Simulation summary

At the r²SCAN shifted to the HSE06 gap level, K₃MnRh₃S₈ in R-3m shows a n⊥c (λ = 589 nm) of 3.72 and a nc(589 nm) of 2.59. At the r2SCAN meta-GGA level, Mg₃Ni₄Sn₂ in P-3m1 shows an incompressibility of 109 GPa.